| formula | system | theory | remark | shortest lattice parameter of the pseudocubic cell [Å] | intermediate axis length of the pseudocubic unit cell [Å] | long-axis lattice parameter of the pseudocubic cell [Å] |
|---|---|---|---|---|---|---|
| antipolar orthorhombic (Pbca) HfO2 with C on 6.25% of the cation sites | stress-free, one quasi-random Hf30C2O64 cell | DFT (LDA) | not checked against measurements | 4.964 | 5.010 | 5.164 |